DFT results

Task: estimate the r2SCAN with HSE06 band edges result for the O vacancy (V_{O}) in cotunnite HfO2 [#62] (4c position, (x, y, z) = (0.48, 0.25, 0.84), growth chemical potentials minimizing the defect's E_form) (remark: further charges may be stable).
Answer: formation energy with Fermi level at valence band top (charge +2) -6.80 eV, formation energy with Fermi level at valence band top (charge +1) -3.18 eV and formation energy with Fermi level at valence band top (charge 0) 0.49 eV

Task: estimate the r2SCAN+rVV10 with HSE06 band edges result for N on Se's site in In3AsSe6 [P-1] (site 2i at 0.29 0.34 0.86, in the growth that favours it most) (remark: further charges may be stable).
Answer: formation energy with Fermi level at valence band top (charge +1) 3.47 eV, formation energy with Fermi level at valence band top (charge 0) 3.25 eV and formation energy with Fermi level at valence band top (charge -1) 3.53 eV

Q: What does r2SCAN+rVV10 with HSE06 band edges give for a N substitutional on Te (N_{Te}) in Ag2ZnSiTe4 [#82] (growth conditions giving the lowest defect formation energy)?
A: The formation energy with Fermi level at valence band top (charge 0) is 3.76 eV and the formation energy with Fermi level at valence band top (charge -1) is 3.81 eV.

Q: What does r2SCAN with HSE06 band edges give for a N substitutional on O (N_{O}) in Zn2SiO4-III (4c position, (x, y, z) = (0.06, 0.25, 0.24), growth chemical potentials minimizing the defect's E_form)?
A: The formation energy with Fermi level at valence band top (charge +1) is 1.98 eV, the formation energy with Fermi level at valence band top (charge 0) is 2.15 eV and the formation energy with Fermi level at valence band top (charge -1) is 5.19 eV.